Task: estimate the DFT-PBEsol result for Sc3AlGa4O12 [R3].
Answer: ΔE_mix vs. R-3 AlGaO3 and R-3 ScGaO3 17.84 meV/atom